formula; symmetry; theory; result
TaNb2N3; P-3m1; hybrid DFT (HSE06); density of states within about 0.4 eV of the Fermi level 0.141 states/eV per atom
Pd1 Pt2 Si4; R-3m; DFT (r2SCAN); formation energy -0.48 eV/atom